Calculated properties

A neutral gallium-on-indium antisite defect in InGa₂As₃ [Pmm2, No. 25] (24-atom cell, from the pure elements) was studied in AM05 (remark: doubtful: it includes the strain energy of another functional's geometry), where its defect formation energy equals -0.31 eV. MgIrGe(100) surface [P4/nmm, No. 129] (8.2 Å film) was studied in HSE12, where its calculated electronic band gap equals 0.00 eV.